First-principles data

Compound; System; Theory; Remark; Result
N on O's site in amorphous InGaZnO4 of low density (5.53 g/cm³); at an O site originally bonded to Ga at 1.88 Å, Zn at 1.96 Å, Zn at 2.03 Å, Zn at 2.12 Å, Fermi level at the conduction band minimum, against ½N2 and ½O2; HISS; "a learned potential made the glass; not checked against measurements, and a related check on crystals missed; one site in one model; includes a lasting rearrangement of the glass"; formation energy (charge +1) 5.59 eV
CH2CH adsorbed on Ru(0001) precovered with 9.8 CH per nm²; 1.02 nm² cell; rev-vdW-DF2; this method missed its lab check on clean surfaces; "formation energy (against CH4(g) and H2(g)) 1.49 eV; change in adsorption energy from the clean surface (positive if weaker) 0.27 eV"
ZnO adsorbed on Mo(110); -; rev-vdW-DF2; "this method missed its lab check; some starts fell apart, so it may be short-lived"; formation energy (against Zn(s), H2O(g) and H2(g)) -0.78 eV
adsorbed CH3C(CH)OH on Rh(111); -; r2SCAN+rVV10//rev-vdW-DF2; "the same calculation in rev-vdW-DF2 missed its lab check; the slab's lower magnetic state isn't used"; formation energy (against CH4(g), H2O(g) and H2(g)) 2.44 eV